Formula  Case  Functional  Remark  Result
H/Si(001)-(2×1), H-covered everywhere but the reaction site  reaction Si3H8(g) → Si2H5* + SiH3* (dissociative adsorption) at neighbouring atoms of two dimers in one row (bare Ge and bare Ge), slab model with a 2.36 nm² lateral cell  transition-state theory on r²SCAN+rVV10  this method missed its lab check on barriers  log10 k_ads→TS (k in s⁻¹) at 800 °C 10.2; log10 k_ads→TS (k in s⁻¹) at 1000 °C 10.4
(100) face of β-ZrF4  ligand transfer F* + Si(CH3)4 → CH3* + SiF(CH3)3, which hands CH3 to a top Zr atom (originally bonded to 6 F), periodic surface cell, 1.54 nm² in area  transition-state theory on r²SCAN+rVV10  this method missed its lab check on barriers; a lower path may exist  log10 k_ads→TS (s⁻¹) at 150 °C, adsorbed state as reactant -6.4; log10 k_ads→TS (s⁻¹) at 250 °C, adsorbed state as reactant -3.0; log10 k_ads→TS (s⁻¹) at 350 °C, adsorbed state as reactant -0.7
Si(100)-(2×1) slab fully Cl-capped at the dimers, one Cl per dimer atom  etch step (*Ge)SiCl3 + Cl(g) → *Ge• + SiCl4(g) (Cl• breaking the last Si-Ge back bond, from the Si side; once the site has reacted with 2 Cl2; Ge in place of three of the site's Si neighbours), periodic surface cell, 1.18 nm² in area  transition-state theory on RPBE//r²SCAN+rVV10  r2SCAN+rVV10 missed its lab check on barriers; a lower path may exist; includes the strain of a crowded layer; semilocal DFT tends to lower or remove radicals' barriers  log10 k_ads→TS (s⁻¹) at 25 °C, adsorbed state as reactant 5.3; log10 k_ads→TS (s⁻¹) at 250 °C, adsorbed state as reactant 8.5
α-cristobalite SiO2(101) with 4.9 single Si-OH groups per nm²  reaction O-TaCl4* + Si2H6 → O-TaHCl3* + SiH2(SiH3)Cl (ligand swap with a co-reactant; following O-H* + TaCl5 → O-TaCl4* + HCl; the grafted Ta is bonded to one O and one OH of the surface), slab model with a 1.63 nm² lateral cell  transition-state theory on r²SCAN+rVV10  not checked against measurements  log10 k_ads→TS (k in s⁻¹) at 300 °C 2.4; log10 k_ads→TS (k in s⁻¹) at 400 °C 3.8
W(110) with 0.9×10¹⁴ cm⁻² F adsorbed on the terrace  etch step *WF + *F → WF2(g) (the W is an adatom, and takes F from the terrace), periodic surface cell, 1.13 nm² in area  transition-state theory on RPBE//r²SCAN+rVV10  not checked against measurements; the products lie above the transition state  log10 k for crossing the barrier at 25 °C (k in s⁻¹) 5.8; log10 k for crossing the barrier at 250 °C (k in s⁻¹) 8.8; log10 k for crossing the barrier at 600 °C (k in s⁻¹) 10.3
(0001)-oriented β-Si3N4 capped with F and NH at respective areal densities of 6.0 and 6.0 per nm²  etch step (*N)2(*NH)SiF + HF(g) + NH3(g) → (*N)2SiF2···*NH2 + NH3(g) (HF adding across the Si-N back bond (to *NH), with NH3 as the proton's relay), simulation box with 1.50 nm² in-plane area  transition-state theory on HSE06-D3(BJ)//r²SCAN+rVV10  r2SCAN+rVV10 missed its lab check on barriers; the products lie above the transition state  log10 of the elementary-step rate constant in s⁻¹ from the adsorbed state at T = 25 °C -9.7; log10 of the elementary-step rate constant in s⁻¹ from the adsorbed state at T = 250 °C -0.8; log10 of the elementary-step rate constant in s⁻¹ from the adsorbed state at T = 600 °C 3.9
pristine monoclinic ZrO2(-111)  ligand transfer O* + NbCl5 → O-NbCl4* + Cl*, which hands Cl to a top Zr atom (originally bonded to 6 O), periodic surface cell, 1.33 nm² in area  transition-state theory on rev-vdW-DF2//r²SCAN+rVV10  not checked against measurements; a higher saddle may lie on the way  log10 k_ads→TS (s⁻¹) at 150 °C, adsorbed state as reactant 7.8; log10 k_ads→TS (s⁻¹) at 250 °C, adsorbed state as reactant 8.7; log10 k_ads→TS (s⁻¹) at 350 °C, adsorbed state as reactant 9.3
GaN(10-10), with one NH2 on each top Ga and one H on each top N  reaction N-H* + N-GaMe2* → (N)2GaMe* + CH4 (later ligand exchange; following N-H* + GaMe3 → N-GaMe2* + CH4; the grafted Ga is bonded to one N and one NH2 of the surface), 0.99 nm² cell  transition-state theory on RPBE//r²SCAN+rVV10  r2SCAN+rVV10 missed its lab check on barriers; a lower path may exist  log10 k (k in s⁻¹) at 100 °C -9.2; log10 k (k in s⁻¹) at 200 °C -4.6; log10 k (k in s⁻¹) at 300 °C -1.6; log10 k (k in s⁻¹) at 400 °C 0.5
bare Ir(111)  reaction Cl* + H* → HCl (ligand's removal by adsorbed hydrogen; following HCl → Cl* + H*), 1.02 nm² cell  transition-state theory on r²SCAN+rVV10  not checked against measurements; the products lie above the transition state  log10 k (k in s⁻¹) at 100 °C -2.9; log10 k (k in s⁻¹) at 200 °C 0.6; log10 k (k in s⁻¹) at 300 °C 2.9; log10 k (k in s⁻¹) at 400 °C 4.4
OH-terminated amorphous InGaZnO4 (6.9 OH/nm²)  reaction O-AlMeCl* + H2O → O-AlCl(OH)* + CH4 (co-reactant's ligand exchange; following O-H* + AlMe2Cl → O-AlMeCl* + CH4; the grafted Al is bonded to one O and one OH of the surface), slab model with a 1.16 nm² lateral cell  transition-state theory on ωB97M-V//r²SCAN+rVV10  r2SCAN+rVV10 missed its lab check on barriers; a higher saddle may lie on the way; one patch of a glass that a learned potential made; other bonds change too; the barrier may be largely the molecule's release from another site  log10 k_ads→TS (k in s⁻¹) at 400 °C 3.6
hydroxyl-terminated α-Al2O3(0001), 15.3 bridging OH per nm²  reaction O-AlMe(OiPr)* + O3 → O-Al(OiPr)(OOOMe)* (oxidant's insertion; following O-H* + AlMe2(OiPr) → O-AlMe(OiPr)* + CH4; the grafted Al is bonded to one O and one OH of the surface), slab model with a 1.37 nm² lateral cell  transition-state theory on RPBE//r²SCAN+rVV10  not checked against measurements; a barrierless path may exist; a higher saddle may lie on the way; a lower path may exist; its electronic state is in doubt; one determinant describes ozone poorly; the saddle covers only a later part of the step; the saddle may be that of another motion  log10 k (s⁻¹) for barrier crossing from the initial state of the path, 100 °C 10.7; log10 k (s⁻¹) for barrier crossing from the initial state of the path, 200 °C 11.0; log10 k (s⁻¹) for barrier crossing from the initial state of the path, 300 °C 11.2; log10 k (s⁻¹) for barrier crossing from the initial state of the path, 400 °C 11.4
2×1-reconstructed clean Si(001) surface at −1.5% biaxial in-plane strain  reaction In (adatom) + Si (top layer) → In (top layer) + Si (adatom) (an adatom's exchange into the top layer), slab model with a 2.29 nm² lateral cell  transition-state theory on r²SCAN+rVV10  not checked against measurements  log10 k (k in s⁻¹) at 400 °C -0.6; log10 k (k in s⁻¹) at 600 °C 2.4; log10 k (k in s⁻¹) at 800 °C 4.3; log10 k (k in s⁻¹) at 1000 °C 5.6